Computed values

Rh substituting for one Ir atom in the outermost plane of stepped Ir(211); rev-vdW-DF2 (remark: this method missed its lab check on pure metals); substitution energy E_sub (Rh on the Ir site, elemental solid reference states): -0.35 eV; segregation energy relative to the equivalent site 4.6 Å below the surface (negative if this site is favored): -0.28 eV
wurtzite-phase GaN(0001) capacitor with SrO-terminated SrNbO3(001) top and bottom electrodes shorted together, 8 cation planes thick, cubic perovskite SrNbO3 strained to fit the film, abrupt single-domain model; r2SCAN+rVV10 (remark: not checked against measurements; an electrode reconstructed; carriers spilled into the film in r2SCAN+rVV10, so barriers and fields reflect a pinned band edge, not the interface); mid-film out-of-plane polarization as a fraction of the bulk value: 94 %
amorphous In-Ga-O with In:Ga = 3:1, O atom (bonded to 4 In; 2.73 Å from the defect) at an O vacancy (charge 0; the missing O was bonded to 3 In and 1 Ga; nearest metals In at 1.8 Å, In at 2.0 Å, Ga at 2.1 Å, In at 2.7 Å and Ga at 3.7 Å); r2SCAN meta-GGA (remark: such values missed their lab check; a learned potential made the glass; it may ionize in a larger cell); C_Q(¹⁷O): 6.87 MHz; quadrupole asymmetry parameter η: 0.42
the reaction Al(N(CH3)2)Cl* → Al(N(CH3)2)* + Cl* on Al/Cu-terminated θ-CuAl2(101); harmonic transition-state theory on RPBE//rev-vdW-DF2; log10 of the forward rate coefficient in s⁻¹ at 200 °C: 3.8; log10 of the forward rate coefficient in s⁻¹ at 300 °C: 5.4; log10 of the forward rate coefficient in s⁻¹ at 400 °C: 6.5; log10(k_rev/s⁻¹) at 300 °C, per site at unit coverages: 7.6
bare WC(0001), ending in W, ordered monolayer of the thiol C12H26S (R-SH → RS* + ½ H2, R = dodecyl); optB88-vdW on rev-vdW-DF2 geometries (remark: this kind of calculation missed its lab check); packing density with the lowest energy per molecule among 3.9, 4.55 and 5.47: 3.90 molecules/nm²
monoclinic HfO2 (P21/c), Si on Hf's site next to interstitial Cu, charge 0, spin 1/2, about C1 symmetry, nucleus: O with 1 Cu at 2.02 Å and 3 Hf at 2.13 to 2.22 Å, 2.02 Å from the atom with the most spin; HSE06 hybrid DFT; Fermi contact hyperfine coupling a_iso of ¹⁷O: -38.4 MHz; ¹⁷O dipolar hyperfine coupling T (A∥ = a_iso + 2T): -8.79 MHz; nuclear quadrupole coupling constant of ¹⁷O: -1.29 MHz; η: 0.66; net spin within the atom's Voronoi cell: 0.054 electrons; s-orbital spin population in the atom's PAW sphere: 0.004 electrons
the reaction Cu(acac)2(g) + HCHO(g) → Cu(s) + 2 CH3CCH(g) + 2 CH2CO(g) + CO(g) + 2 H2O(g), acac: acetylacetonate; RPBE//rev-vdW-DF2 (remark: this method missed its lab check, putting depositions too far uphill); ΔEel for the reaction: 4.77 eV; free energy of reaction, ΔGr, at 200 °C and a partial pressure of 1 bar for each gas: 0.38 eV; free energy of reaction, ΔGr, at 300 °C and a partial pressure of 1 bar for each gas: -0.44 eV; free energy of reaction, ΔGr, at 400 °C and a partial pressure of 1 bar for each gas: -1.26 eV
gas-phase reaction [Zn(CF3)2]2 → 2 Zn(CF3)2; a collision-limit estimate on CCSD(T)//PBE0-D3(BJ) (remark: not checked against measurements; the dimer is a loose pair); maximum possible log10 k∞ at 200 °C, k∞ in s⁻¹: 12.0
Ga on In's site beside a vacancy of Se in free-standing monolayer InSe; HSE06 hybrid DFT (remark: such sites, shapes and spins missed their lab check); net spin polarization N_↑ − N_↓ in the +2 charge state: 0.0 Bohr magnetons; dNN(Ga–Se), q = +2: 2.39 Å; atomic charge of Ga by Bader partitioning, total charge +2: 0.64 e; net spin polarization N_↑ − N_↓ in the +1 charge state: 1 Bohr magnetons; dNN(Ga–Se), q = +1: 2.40 Å; atomic charge of Ga by Bader partitioning, total charge +1: 0.62 e
rhombohedral barium titanate (R3m), As_{i}; HSE06 hybrid DFT (remark: a lower state may be missing; the host's gap is unsure; this method missed its lab check); transition level (3+/1+) below Ec: 0.95 eV; transition level (1+/1-) below Ec: 0.82 eV
SnAg3 (Pmmn), D0a structure, axes b < c < a, in shear on (010) along [100], other stresses relaxed; DFT (PBEsol); τ_true at shear strain γ = 12%: 2.74 GPa; τ_true at shear strain γ = 14%: 2.69 GPa; τ_true at shear strain γ = 17.5%: 2.49 GPa
gas-phase ion-pair formation e⁻ + Ge(NMe2)2 → Ge(NMe2)⁻ + NMe2⁺ (rearranged) + e⁻; PBE0-D3(BJ)//ωB97X-D3(BJ) (remark: not checked against measurements; a ground state's spin is unsure); minimum energy thermochemically required for the reaction at 0 K: 8.27 eV
intact Si-O bond near the interface of nitrided SiO2 on Si(001), 0.9 Å into the amorphous SiO2 from interface 1, total charge 0, reaction: among the atoms of Si-O + HF, a step that breaks F-H and forms Si-F and O-H; r2SCAN+rVV10 (remark: one path at one site in one model; a more direct path may be much lower; not checked against measurements); activation energy of the forward reaction: 1.62 eV; reverse activation energy: 0.63 eV
SiHC(CH3)(NCH3)2* dissociation to SiC(CH3)(NCH3)2* + H* at the (111) surface of nickel; harmonic transition-state theory on r2SCAN+rVV10//rev-vdW-DF2 (remark: the same calculation in rev-vdW-DF2 missed its lab check on barriers; the saddle is mainly another motion than the bond's breaking; further bonds break past the saddle); log10 of the forward rate coefficient in s⁻¹ at 200 °C: 11.6; log10 of the forward rate coefficient in s⁻¹ at 300 °C: 11.9; log10 of the forward rate coefficient in s⁻¹ at 400 °C: 12.1; log10(k_rev/s⁻¹) at 300 °C, per site at unit coverages: 13.1
amorphous InGaZnO_x (In/Ga/Zn molar ratio 5/1/6), O atom (bonded to 4 Zn; 3.08 Å from the defect) at interstitial H (charge -1; as a hydroxyl; nearest metals Zn at 2.3 Å, Zn at 2.4 Å, Zn at 2.5 Å, In at 2.9 Å and Zn at 2.9 Å); r2SCAN meta-GGA (remark: not checked against measurements; a learned potential made the glass; it may ionize in a larger cell; metals trap two of the electrons, and in HSE06 such forms are almost never as stable as charge +1; includes a lasting rearrangement of the glass; without the cell's charged background, about 0.2 eV higher per unit of positive charge; with the core hole its sign may differ); ΔEB(O 1s, initial state) with respect to the pristine-film O average: 0.13 eV; initial-state contribution to the O 1s binding energy shift, referenced to the same atom with no defect present: -0.52 eV
tantalum disilicide (P6222), bound O–vacancy pair, with the vacancy on the Si site,, O next to 1 Si, including the vacancy's formation, O taken from O2 gas, removed Si referred to the pure element; r2SCAN meta-GGA (remark: not checked against measurements); heat of solution without zero-point correction: 0.19 eV; ZPE-corrected solution energy: 0.22 eV
a shorted capacitor of polar (Pca21) Hf0.5Zr0.5O2 (001) between O-ended IrO2(100) electrodes, 10 cation planes thick, ordered alloy, rutile IrO2 strained to fit the film, abrupt single-domain model, polarization counted from cubic fluorite; LDA on r2SCAN+rVV10 geometries (remark: the same calculation in HSE06 missed its lab check; the film became distorted at an interface); conduction-band offset from the electrode Fermi level (P away from the interface): 3.11 eV; n-type SBH (polarization into the interface): 1.21 eV; hole barrier height for polarization directed away from the interface: 0.85 eV; p-type Schottky barrier with polarisation pointing towards the interface: 2.75 eV
Zn_2 on ML 1T-HfS2, lowest form found, unreacted with the surface; rev-vdW-DF2 (remark: the same calculation in r2SCAN+rVV10 missed its lab check); per-atom dissociation energy of the supported cluster into isolated adatoms: 0.07 eV; dissociation energy for loss of one atom as an isolated adatom: 0.13 eV; energy per atom relative to the bulk metal: 0.88 eV; average energy per atom needed to remove all atoms of the cluster from the surface to vacuum as free atoms: 0.23 eV
ZB gallium arsenide, Ga_{As}-S_{As} associate, in its lowest form at each charge; HSE06 hybrid DFT; relaxation volume of the defect with charge -1, electron chemical potential at the VBM: 2.8 Å^3; ΔV_rel (q = -1, EF = EC): -15.9 Å^3; min. slope of formation energy vs. (001) biaxial tensile strain across orientational variants of the defect, q = -1, EF = VBM: -19 meV/%; (dE_f/dε_∥)_max over orientations, (001) biaxial strain, tension positive, q = -1, EF = E_VBM: -7 meV/%; strain sensitivity of the defect formation energy under [110] uniaxial tensile stress, signed minimum over orientations (q = -1, Fermi level at VBM): -13 meV/%; maximum strain derivative of the defect formation energy over orientations, uniaxial tension along [110], charge state -1, Fermi level at the VBM: -1 meV/%
(001)-stacked superlattice of perovskite-structured BaTiO3 and BaZrO3, 3 and 1 cation planes in turn, stress-free, space group Pmc21, pseudocubic axes a ≤ b; DFT (PBEsol) (remark: the same calculation in PBEsol on the r2SCAN+rVV10 structure missed its lab check); ε∞,aa: 5.37; high-frequency dielectric constant along b: 5.37; ε^∞_cc: 5.77
C diffusion into the Al/Ru-terminated RuAl(110) surface, 1.3 C atoms/nm², from its most stable site up to 2.15 Å deep to that 2.15 to 4.3 Å deep; RPBE on rescaled rev-vdW-DF2 geometries (remark: not checked against measurements); overall energy barrier without zero-point correction: 1.54 eV
amorphous-phase Zn2SiO4, reaction Si-O + H2 → Si-H + H-O of one molecule with one Si-O bond, at one 1.6 Å bond picked as typical, with the attacked Si bonded to 4 O, and the leaving O to 1 Si and 2 Zn at angles of 96° and 149° to the bond; r2SCAN+rVV10 (remark: barely checked against measurements; a learned potential made the glass; other bonds change too; probably about 0.2 eV too low, to judge by coupled cluster on molecules; the search is unsure in glasses with a metal; reducing the cations instead may be far more favourable; the attacked bond doesn't fully break); energy of the activated complex relative to the free gas and the bare glass: 1.76 eV; reaction barrier measured from the molecule's most stable state beside the bond: 1.67 eV
3C-SiC (F-43m) containing 1.5×10²¹ cm⁻³ of substitutional O_C (3.12% of the C sublattice), periodic array of neutral dopants, at the undoped r2SCAN lattice, site symmetry 3m, no spin-orbit coupling; HSE06 on r2SCAN geometries (remark: not checked against measurements; another form is close in energy, and other methods may prefer it); Fermi energy measured from the bottom of the conduction band for rigid filling of the undoped host bands with as many electrons: 0.983 eV; rigid-band DOS at EF of the host at the same n-type carrier concentration: 5.4e+21 per eV per cm³
ruthenium monosilicide (Pm-3m), vacancy-assisted Ni migration, on Ru's site, paired with a vacancy of Ru; r2SCAN meta-GGA (remark: not checked against measurements); Eb(solute–vacancy), with Eb > 0 for attraction: 0.29 eV
shorted thin-film capacitor of wurtzite-structured Zn0.67Mg0.33O(0001) with Al-terminated IrAl(001) as top and bottom electrodes, 8 cation planes thick, ordered alloy with zigzag chains of the rarer cation, CsCl-type IrAl strained to fit the film, single domain, at the interface that the polarization points toward; r2SCAN+rVV10 (remark: not checked against measurements; the electrode is strained by up to 6.2%; an interface reacted; the film reconstructed here); Mg(film)–Al(electrode) contacts per unit interface area: 3.7 per nm²; minimum Mg(film)–Al(electrode) interatomic distance d_min: 2.93 Å; average Mg(film)–Al(electrode) contact distance: 3.02 Å
amorphous-phase Si2N2O, reaction Si-O + CH3OH → Si-OCH3 + H-O of one molecule with one Si-O bond, at one 1.64 Å bond picked as typical, with the attacked Si bonded to 1 O and 3 N, and the leaving O to 2 Si at an angle of 114° to the bond, with the molecule beside it, before it reacts; r2SCAN+rVV10 (remark: a learned potential made the glass; other bonds change too); Bader atomic charge Q of the attacked silicon centre: 3.15 e; AIM charge on the departing oxygen atom: -1.63 e; net atomic charge of the molecule's O from Bader analysis: -1.35 e; QTAIM charge of the transferred H atom: 0.66 e
SiO2(101) (α-cristobalite, single SiOH: 4.9 nm⁻²), C atom (in C5H5MgO3; bonded to H and 2 C; C-C 1.34 to 1.49 Å) of the adsorbed product of the step O-Mg(C5H5)* + O3 → O-Mg(C5H5O3)* (earlier: MgCp2 binds at O-H and loses Cp as CpH), coverage 0.61 per nm²; r2SCAN on r2SCAN+rVV10 geometries (remark: the product may have lower forms); ground-state QTAIM charge of C: 0.10 e; Bader charge on C in the core-hole state, including the charge of the hole: -1.18 e; extra electrons in the adsorbate's Bader volumes with the core hole relative to the ground state (overestimate of charge transfer): 0.08
chlorinated α-Al2O3(0001) with 5.1 terminal Cl/nm² and 5.1 bridging OH/nm², reaction O-H* + ZrCp(NMe2)3 → O-Zr(C5H5)(NMe2)2* + HNMe2 (first ligand exchange), 1.37 nm² cell; r2SCAN+rVV10 (remark: not checked against measurements); energy of reaction from isolated reactants to adsorbed products, before any product desorbs: 1.32 eV
the gas-phase dissociative ionization e⁻ + SnMe2(CF3) → SnMe(CF3)⁺ + CH3 + 2 e⁻; CCSD(T)//ωB97X-D3(BJ) (remark: not checked against measurements); minimum energy thermochemically required for the reaction at 0 K: 10.24 eV
O interface diffusion at the Cu(111) ∥ α-Al2O3(0001) CSL interface (Al-terminated), matched at 13:4 surface cells, rotated by 13.9°, Al2O3 strained by -4.2% and -4.2%; DFT (PBEsol) (remark: the same calculation in r2SCAN missed its lab check; an idealized interface; the cell's two interfaces act on each other across the thin layer); solute segregation energy from the preferred site in bulk copper (negative for binding): -2.57 eV
an O vacancy with 2 N in place of 2 O beside it near the interface of amorphous HfO2 on amorphous SiO2, 1.2 Å into the amorphous HfO2 from interface 1; TASK (remark: one site in one model; a metastable level in HSE06; involves a charge at which two N have bonded as N2 or its anion; a nearby site is lower; a lower state of another sort isn't counted; the defect moves or rebonds away from this site; includes a wider rearrangement of the stack; an unsure charge correction; the same calculation in HSE06 missed its lab check); ε(+4/+3) − E_VBM, a-HfO2: 1.97 eV
hydroxylated wurtzite ZnO(0001), with 5.6 bridging OH per nm², ordered monolayer of the aminosilane C8H21NSi (O-H* + R-SiMe2(NMe2) → O-SiMe2R* + HNMe2, R = butyl), 2.22 molecules per nm², 2 per cell; r2SCAN+rVV10 on rev-vdW-DF2 geometries (remark: not checked against measurements; the polar slab has an unscreened field); energy of reaction per attached molecule starting from the unfunctionalised substrate and the gas (negative if downhill): -1.22 eV